We ran r2SCAN+D3(BJ)-ATM+SOC on Hf3Ti6CN2 [C2/m] and found that its average volume per atom is 14.9 Å³/atom. When CaMgSe2 [Cmcm] is calculated with revTPSS (remark: doubtful), the directional harmonic mean hole mass ⟨1/m_h*⟩⁻¹ is 0.408 m_0. When Ta4NbW5 [P4/mmm] is calculated with HSE, the incompressibility is 260 GPa. Experiment gives HfRuP (P-62m) a = 6.414, c = 3.753 Å (ordered Fe2P type). When ZrNiAl-type HfRuP is calculated with r²SCAN, the density is 11.55 g/cc, the average nearest-neighbour interatomic distance is 2.526 angstrom, the unit-cell edge length a is 6.394 angstrom, the cell length c is 3.783 angstrom and the mean distance between the hafnium site and the 15 closest atoms is 2.965 angstrom. We ran GGA-PBEsol on ZrNb3Al2C2 [P3m1] and found that its elastic stiffness constant C44 is 131.7 GPa, its ν (Hill average) is 0.226, its longitudinal wave speed c_L in a polycrystal is 7.203 km/s, its S-wave velocity of the polycrystalline material is 4.286 km/s and its Θ_D (elastic) is 574.1 K. When Cu2Al3 [P-3m1] (in the Pt2Al3 lattice) is calculated with r2SCAN-L, the near-Fermi-level density of states (DOS, window half-width ≈ 0.2 eV) is 0.318 states/eV per atom. We ran TASK on delta-AuSn (biaxial ε_∥ = +1.2%, (0001) plane) and found that its near-Fermi-level density of states (DOS, window half-width ≈ 0.2 eV) is 0.294 states/eV per atom and its avg. Fermi velocity v_F is 13.03 10⁵ m/s. When SrCa5Ga4As8 [C2] is calculated with r2SCAN+D3(BJ), the directional harmonic mean hole mass ⟨1/m_h*⟩⁻¹ is 0.247 m_0 and the excess enthalpy over a mechanical mixture of C2/c Ca3Ga2As4 and C2/c Sr3Ga2As4 is 15.30 meV atom⁻¹. When SrCdAsI [R-3m] is calculated with r2SCAN+rVV10 (remark: doubtful: it includes the strain energy of another functional's geometry), the formation energy is -1.29 eV atom⁻¹. We ran r²SCAN on In2NbVO8 [P2] and found that its mean bond length at the Nb site for 6-fold coordination is 1.997 angstrom and its mean bond length at the V site for 6-fold coordination is 1.909 angstrom. We ran GGA-PBEsol on KPtO6I [P312] (biaxial ε_∥ = +0.75%, (11-20) plane) (remark: without LO-TO splitting) and found that its highest-frequency Γ mode without LO–TO splitting is 645 1/cm. When rock-salt cadmium monosulfide [Fm-3m] ((110)-plane biaxial strain: +1%, cell clamped out of plane) is calculated with r²SCAN, the elastic strain energy is 2.327 meV atom⁻¹ and the mean biaxial stress (tension positive) is 1.802 GPa.